formula  symmetry  case  functional  remark  energy of formation [eV]
Mg3YCu8  P1  neutral missing Cu atom (site 3 of 4), supercell size: 36 atoms, reference: pure elements  optB88-vdW  doubtful: it includes the strain energy of another functional's geometry  1.25
SrY2Ag2Al7  C2/m  neutral missing Ag atom, supercell size: 36 atoms, reference: pure elements  r²SCAN+SOC  doubtful: it includes the strain energy of another functional's geometry  0.99
ordered In0.75Al0.25As  P-4m2  neutral native In interstitial, supercell size: 32 atoms, reference: pure elements  HSE06 hybrid DFT  doubtful: it includes the strain energy of another functional's geometry  3.75
RuFe2Al3  P4/mmm  neutral Ru antisite on the Al site (8-fold site), supercell size: 24 atoms, reference: pure elements  GGA-PBEsol  doubtful: it relaxed to a cell whose proportions differ from the given one's by over 8%  1.17